Simulation summary

Within HSE06, the (11-20) facet of Ba2SrAg (space group R3m) (t_film = 6.8 Å) (remark: doubtful: it includes the strain energy of another functional's geometry) is found to have a surface energy of 0.35 J/m2.

Within LDA, the (10-10) facet of YAgAl4Ge2 (space group R-3m) (t_film = 6.1 Å) (remark: doubtful: it includes the strain energy of another functional's geometry) is found to have a surface energy of 1.37 J/m2.

Within PET-OMat-S (machine-learned potential), the (110) surface of RuFeAl2 (space group Fm-3m) (8.3 Å film) is found to have a surface energy of 1.90 J/m2.

The (110) facet of Mg2Y2Cu (space group Ibam) (t_film = 11.5 Å) was studied in PBEsol, where its surface energy equals 0.98 J/m2.

The (110) facet of Sr4Mg5La (space group P4/mmm) (t_film = 5.7 Å) was studied in HSE12s (remark: doubtful: it includes the strain energy of another functional's geometry), where its surface energy equals 0.51 J/m2.

Within r²SCAN, the (110) facet of elpasolite Cs2NaFeCl6 (t_film = 7.3 Å) is found to have a surface energy of 0.23 J/m2.

Within HSEsol, the (100) surface of Mg3Ag3Zn2 (space group Immm) (8.3 Å film) (remark: doubtful: it includes the strain energy of another functional's geometry) is found to have a surface energy of 1.10 J/m2.

Within r²SCAN, the (110) facet of ZrIr2Zn (space group Fm-3m) (t_film = 6.6 Å) is found to have a surface energy of 2.13 J/m2.

The (100) surface of RuSn2 (space group I4/mcm) (15.9 Å film) was studied in PBEsol, where its surface energy equals 1.31 J/m2.

The (010) surface of AgInZrTe3 (space group P21/m) (4.1 Å film) was studied in PET-OMat-S (machine-learned potential), where its surface energy equals 0.19 J/m2.

Within PET-OMat-S (machine-learned potential), the (001) facet of Rh4Pd (space group Immm) (t_film = 6.7 Å) is found to have a surface energy of 2.28 J/m2.

The (10-11) facet of LaBiO3 (space group R-3) (t_film = 10.2 Å) was studied in PBEsol, where its surface energy equals 0.76 J/m2.

Within SevenNet-0 (machine-learned potential), the (110) surface of FeCo2Pt3Ni2 (space group P4mm) (7.6 Å film) is found to have a surface energy of 1.87 J/m2.

The (100) facet of Pu2Rh2In (space group P4/mbm) (t_film = 3.7 Å) was studied in r²SCAN, where its surface energy equals 1.20 J/m2.

Within PBEsol, the (0001) facet of Pd3Ni (space group P63/mmc) (t_film = 4.4 Å) is found to have a surface energy of 1.68 J/m2.

The (100) facet of SrAu2Al2 (space group I4/mmm) (t_film = 8.6 Å) was studied in r²SCAN, where its surface energy equals 1.08 J/m2.

The (110) facet of Y3ScIr4 (space group P4/mmm) (t_film = 11.6 Å) was studied in vdW-DF2 (remark: doubtful: it includes the strain energy of another functional's geometry), where its surface energy equals 1.21 J/m2.

Within PET-OMat-S (machine-learned potential), the (001) surface of NbAu2 (space group I4/mmm) (6.0 Å film) is found to have a surface energy of 0.96 J/m2.

Within r²SCAN+SOC, the (110) surface of W5Mo (space group P4/mmm) (6.7 Å film) is found to have a surface energy of 3.55 J/m2.

The (100) surface of Ca3Mg2Ga (space group Cmmm) (8.0 Å film) was studied in r²SCAN, where its surface energy equals 0.67 J/m2.

The (10-10) surface of Pb6STe5 (space group P-3m1) (11.7 Å film) was studied in LDA (remark: doubtful: it includes the strain energy of another functional's geometry), where its surface energy equals 0.57 J/m2.

Within r²SCAN+SOC, the (11-20) surface of Pd3AuSn6 (space group R-3m) (6.6 Å film) (remark: doubtful: it includes the strain energy of another functional's geometry) is found to have a surface energy of 0.73 J/m2.

The (110) surface of Ba2SrMg (space group P4/mmm) (12.2 Å film) was studied in PBEsol, where its surface energy equals 0.41 J/m2.

The (001) facet of Nb2CoSi2 (space group C2/m) (t_film = 15.9 Å) was studied in PET-OMat-S (machine-learned potential), where its surface energy equals 2.20 J/m2.